Calculated properties

ωB97X-D3(BJ) gives gaseous Y(OH)(OEt)2⁺ (doublet, cation of: diethoxo(hydroxo)yttrium) a lowest Hirshfeld spin population on one ethoxo ligand of 0.01 and a highest Hirshfeld spin population on one ethoxo ligand of 0.97.